First-principles data

When Cd3Be3S2Se4 (space group P3m1) is calculated with DFT (PBEsol), the bulk elastic modulus is 63 GPa.
We ran hybrid DFT (HSE06) on CaPdAl6 (space group P4/mmm) and found that its elastic constant C33 is 110.9 GPa, its elastic constant C44 is 52.57 GPa, its Poisson's ratio (Voigt–Reuss–Hill average) is 0.291, its longitudinal acoustic velocity (polycrystalline average) is 6.304 km s⁻¹, its S-wave velocity of the polycrystalline material is 3.425 km s⁻¹ and its elastic-constant Debye temperature T_D is 423.9 K.
We ran DFT (PBEsol) on LiGaSTe (space group Cc) (remark: without LO-TO splitting) and found that its ω_max(Γ) is 382 cm⁻¹.
We ran DFT (PBEsol) on WAl (space group Pmma) (constrained to the WIr lattice) and found that its DOS near E_F (about ±0.2 eV) is 0.509 states/eV per atom, its Fermi velocity averaged over the Fermi surface is 5.814 10⁵ m/s, its Drude ħω_p (rms average over x, y and z) is 6.299 eV and its ρ × λ (directional average) is 8.434 10⁻¹⁶ Ω m².
We ran DFT (PBEsol) on ScIn2AlO6 (space group C2/m) and found that its direction-averaged optical dielectric constant is 4.953 and its directionally averaged long-wavelength refractive index is 2.226.
When Pd3FeAg2 (space group P4/mmm) is calculated with EAM (force field) (remark: doubtful: it relaxed to a cell whose proportions differ from the given one's by over 8%), the shear modulus (VRH average) is 43.12 GPa, the VRH-averaged elastic modulus E is 118.0 GPa, the elastic constant C11 is 234.7 GPa, the elastic constant C12 is 97.24 GPa, the elastic constant C13 is 132.2 GPa and the elastic constant C33 is 163.5 GPa.
We ran hybrid DFT (HSE06) on Si2N2O (space group Cmc21) (+3.38% [001]/[100] shear strain) and found that its calculated lowest direct bandgap is 6.560 eV.
We ran DFT (PBEsol) on chalcopyrite MgSiAs2 (+3.6% [001]/[100] shear strain) (remark: doubtful) and found that its direction-averaged optical dielectric constant is 10.33 and its directionally averaged long-wavelength refractive index is 3.214.
We ran SevenNet-l3i5 (machine-learned potential) on HgSe (space group P3221) (-2.25% [1-100] uniaxial strain) and found that its lowest optical-branch frequency at the BZ center (negative for an imaginary mode) is 19.49 cm⁻¹.
We ran DFT (r2SCAN) on RhAsSe (space group P213) and found that its volume per atom is 17.7 Å3/atom.
When MoW3 (space group Immm) is calculated with SCAN+rVV10, the DOS near E_F (about ±0.2 eV) is 0.452 states/eV per atom and the Fermi velocity averaged over the Fermi surface is 7.851 10⁵ m/s.
When Al3NPAs (space group Imm2) (at 7.5 GPa) is calculated with r²SCAN0, the calculated lowest direct bandgap is 2.304 eV.
We ran vdW-DF on PBiO5 (space group C2/c) and found that its E_f is -1.38 eV per atom.
When Co7Au (space group Fm-3m) is calculated with DFT (PBEsol), the lowest optical-branch frequency at the BZ center (negative for an imaginary mode) is 90.01 cm⁻¹.
When Zr4AlGe (space group I422) is calculated with DFT (r2SCAN), the lowest optical-branch frequency at the BZ center (negative for an imaginary mode) is 106.2 cm⁻¹.
We ran hybrid DFT (HSE06) on Hf3Rh2Cu (space group P4/mmm) (constrained to the Hf3Co2Cu lattice) (remark: without LO-TO splitting) and found that its ω_max(Γ) is 180 cm⁻¹.
When Ba2ScBiO6 (space group R-3) is calculated with optPBE-vdW, the effective mass of electrons is 0.55 m₀.
We ran AM05 on B5PAs3Sb (space group R3m) and found that its calculated band gap is 0.44 eV.
We ran DFT (PBEsol) on Li2CaThTe4 (space group P2/m) and found that its effective mass of electrons is 0.47 m₀.
We ran PBEsol on HSE06 bands with spin–orbit coupling on cadmoselite (CdSe) and found that its basal-plane μ_p at 300 K is 40.32 cm²/(V s), its c-axis hole mobility at 300 K is 33.28 cm²/(V s), its average hole mobility in the strained plane at 300 K is 36.80 cm²/(V s) and its hole mobility perpendicular to the strained plane at 300 K is 40.32 cm²/(V s). When CdSe (P63mc) is measured, the hole mobility is 50 cm²/(V s) (300 K), the hole mobility is 75 cm²/(V s) (hexagonal (α)) and the hole mobility is 75 cm²/(V s) (single crystal, 298 K, drift mobility, semi-insulating, vapour-grown, transient EBC time-of-flight).
When CSi5 (space group I-4m2) is calculated with hybrid DFT (HSE06) (remark: doubtful: it includes the strain energy of another functional's geometry), the E_f is 0.25 eV per atom.
When CaZn2S2Te (space group P3m1) is calculated with GLLB-SC, the effective mass of electrons is 0.21 m₀.
When FePt (space group P4/mmm) (constrained to the TaPt lattice) is calculated with PBEsol+DMFT, the largest long-lived d-shell local moment in the paramagnetic state is 2.919 μ_B and the highest instantaneous on-site magnetic moment of the d electrons is 3.046 μ_B.
When Zn7Se4S2Te (space group Cm) is calculated with hybrid DFT (HSE06), the volume per atom is 23.0 Å3/atom.
We ran DFT (r2SCAN) on ZrPd2Cd (space group Fm-3m) and found that its bulk elastic modulus is 147 GPa.
When Li2Mg2TlGaO6 (space group C2) (under biaxial strain of +1.5% in the (001) plane, other dimensions fixed) is calculated with DD-r²SCANH, the calculated band gap is 4.00 eV.
We ran PBEsol+DMFT on HfNbCN (space group P-6m2) and found that its calculated band gap is 0.00 eV.
When FePt2Ni (space group P4/mmm) (+1% biaxial strain in the (001) plane) is calculated with PBEsol+DMFT, the largest long-lived d-shell local moment in the paramagnetic state is 2.832 μ_B and the highest instantaneous on-site magnetic moment of the d electrons is 2.992 μ_B.
We ran DFT (r2SCAN) on Sr5Se2S2Te (space group Cm) and found that its average distance d_avg from Se to the 6 nearest atoms is 3.145 angstrom and its average distance d_avg from S to the 6 nearest atoms is 3.094 angstrom.
We ran hybrid DFT (HSE06) on PdZn2 (space group P-3m1) and found that its volume per atom is 15.0 Å3/atom.
We ran DFT (r2SCAN) on TaCo3 (space group Pmmn) and found that its calculated band gap is 0.00 eV.
When Sr3Ti2SnO9 (space group P-3m1) (-1.2% uniaxial strain along [11-20]) is calculated with rigid-ion Morse (force field), the volume per atom is 12.4 Å3/atom.